First-principles data

We ran PBE on an ultrathin sheet of BiCl$_3$ and found that its mean in-plane stiffness (2D Young's modulus) is 7.38 N/m.

When an ultrathin sheet of MoWTe$_4$ is calculated with PBE, the mean in-plane stiffness (2D Young's modulus) is 81.36 N/m.

When a sheet of Sn2SSe is calculated with PET-OMat-S (machine-learned potential), the mean in-plane stiffness (2D Young's modulus) is 27.15 N/m.

We ran PBEsol on a sheet of GeSe and found that its mean in-plane stiffness (2D Young's modulus) is 46.47 N/m.

When an ultrathin sheet of HfSeTe is calculated with PBE, the mean in-plane stiffness (2D Young's modulus) is 58.25 N/m.

When an ultrathin sheet of SnSrO$_2$ is calculated with MACE-MPA-0 (machine-learned potential), the mean in-plane stiffness (2D Young's modulus) is 30.33 N/m.

When an ultrathin sheet of WTe$_2$ is calculated with r2SCAN, the mean in-plane stiffness (2D Young's modulus) is 91.49 N/m.

When an ultrathin sheet of CdH$_2$O$_2$ is calculated with LDA, the mean in-plane stiffness (2D Young's modulus) is 37.10 N/m.